compound  symmetry  theory  result  experiment
GeS  R3m  DFT-LDA  computed band gap 0.51 eV  GeS (Pnma): band gap 1.6 eV
Zn₃Cd  Pmm2  MACE-MPA-0 (machine-learned potential)  volume 17.0 Å3/atom  -